Calculated properties

RhCu2Al3 (Fmm2) / MACE-MPA-0 (machine-learned potential) / ΔE_f: -0.31 eV per atom